First-principles data

- Ba2SiTe5 (Pnma): HSE calculated band gap E_g 0.64 eV
- monoclinic Cu₃(SeO₃)₂F₂ (C2/m): r2SCAN+rVV10 (remark: elastically unstable) volumetric mass density 4.75 g/cm³
- monoclinic Na₄CdTeO₆ (C2): r2SCAN shifted to the HSE06 gap refractive index along c* at a wavelength of 589 nm 1.77, b-axis refractive index at 589 nm 1.80, refractive index along the a axis at 589 nm 1.80
- orthorhombic CsCaRhF₆ (Imma): r²SCAN m_e* 1.90 m₀
- orthorhombic MoCoIr₂ (Amm2): r²SCAN bulk modulus B 307 GPa
- orthorhombic Zr₄RuPd (Cmmm): r²SCAN mean atoms-in-molecules (AIM) basin volume for Zr 17.2 Å3, mean atoms-in-molecules (AIM) basin volume for Ru 24.3 Å3, mean atoms-in-molecules (AIM) basin volume for Pd 22.1 Å3
- cubic YMgIrPd (F4̄3m): r²SCAN calculated band gap E_g 0.00 eV
- tetragonal MgPd₉Ga₂ (P4/mmm): r²SCAN nearest-neighbour bond length d(Pd–Ga) 2.73 Å, shortest Pd–Pd distance 2.73 Å, nearest-neighbour bond length d(Mg–Pd) 2.76 Å
- monoclinic LaPdF₇ (P2₁/c): r²SCAN nearest-neighbour bond length d(Pd–F) 1.91 Å, nearest-neighbour bond length d(La–F) 2.30 Å
- hexagonal ScMn₆Si₆ (P6/mmm): r²SCAN Sc 3d partial density of states at the Fermi level per eV per Sc atom 0.20, Mn 3d partial density of states at the Fermi level per eV per Mn atom 0.32, Si 3p partial density of states at the Fermi level per eV per Si atom 0.070
- Ba3SrPt2O9 (P-3m1): r²SCAN bulk modulus B 119 GPa
- Ca3PtZn8 (R-3m): r²SCAN CIELAB lightness 87, redness (a*) -5, CIELAB b* (+ yellow, − blue) 4, CIELAB chroma C* 6
- orthorhombic Li₂SiO₃ (Cmc2₁): r²SCAN principal component of the electric field gradient at the lithium site 0.182 ×10²¹ V/m², η of the EFG at Li 0.55, absolute value of eQV_zz/h at the lithium nucleus 0.176 MHz, highest nuclear quadrupole resonance frequency of lithium 0.092 MHz, principal component of the electric field gradient at the silicon site -4.65 ×10²¹ V/m², η of the EFG at Si 0.68
- RhGe13Si17P (P1): r²SCAN principal component of the electric field gradient at the rhodium site -24.7 ×10²¹ V/m², η of the EFG at Rh 0.16, principal component of the electric field gradient at the phosphorus site -6.44 ×10²¹ V/m², η of the EFG at P 0.06
- cubic ZrRhIrSn (F4̄3m): r²SCAN magnetic moment 0.00 Bohr magnetons per atom
- monoclinic Cu₂Si (C2/m): r²SCAN mean atoms-in-molecules (AIM) basin volume for Cu 11.5 Å3, mean atoms-in-molecules (AIM) basin volume for Si 13.6 Å3